Computed values

Q: What does AM05 give for Ba₂BiTaO₆ (barium bismuth tantalum oxide) in R3̄?
A: The energy relative to the Pmm2 phase is -114.5 meV atom⁻¹.